Calculated properties

* FeHfMn in Imma, No. 74: r2SCAN highest magnetic moment on any atom 2.55 μ_B, μ_0M_s 0.89 T, modulus of the electron spin polarization P(E_F) 33 %, energy of the lowest non-ferromagnetic order relative to the ferromagnetic state 32 meV per magnetic atom
* potassium germanium tribromide (KGeBr3) in I4/mcm, No. 140: r2SCAN+rVV10 magnetic moment per atom 0.00 μ_B/atom